Computed values

With r2SCAN, from the optical spectrum, we obtain for Pt4Au5 intermetallic (I4/mmm, No. 139) a plasma energy of the free electrons of 6.27 eV.

Calculations on the manganese germanide Mn5Ge (Cmmm, No. 65) with r2SCAN, from the optical spectrum yield a plasma energy of the free electrons of 3.69 eV.

Calculations on Rh5Cu intermetallic (P-3m1, No. 164) with r2SCAN, from the optical spectrum yield a plasma energy of the free electrons of 7.64 eV.

Calculations on Pd3Te4 (C2/m) with r2SCAN, from the optical spectrum yield a plasma energy of the free electrons of 4.26 eV.

Calculations on the magnesium iridium arsenide Mg4Ir7As6 (Im-3m, No. 229) with r2SCAN, from the optical spectrum yield a plasma energy of the free electrons of 2.78 eV.

Calculations on Ta2W intermetallic (I4/mmm, No. 139) with r2SCAN, from the optical spectrum yield a plasma energy of the free electrons of 7.03 eV.

Calculations on the niobium molybdenum carbide Nb2Mo2C3 (C2/m, No. 12) with r2SCAN, from the optical spectrum yield a plasma energy of the free electrons of 4.07 eV.

With r2SCAN+rVV10, from the optical spectrum, we obtain for the niobium molybdenum carbide NbMoC (Fdd2, No. 43) a plasma energy of the free electrons of 4.14 eV.

With r2SCAN+rVV10, from the optical spectrum, we obtain for Sc6SbSe4 (Cmcm, No. 63) a plasma energy of the free electrons of 2.08 eV.

Calculations on Hf3C2As (P6_3/mmc, No. 194) (wavelength: 550, thickness: 10) with r2SCAN, from the optical spectrum yield a plasma energy of the free electrons of 4.42 eV.

Calculations on A15 Nb3Si (Pm-3n, No. 223) with r2SCAN, from the optical spectrum yield a plasma energy of the free electrons of 4.00 eV.

Calculations on YCoAl2 intermetallic (Cmcm, No. 63) with r2SCAN, from the optical spectrum yield a plasma energy of the free electrons of 3.67 eV.